| Compound | Space group | Case | Method | Calculated lowest direct band-gap energy E_dir [eV] |
|---|---|---|---|---|
| ordered WS0.5Se1.5 | P3m1 | -0.75% uniaxial strain along [1-100] | r2SCAN+D3(BJ) | 1.371 |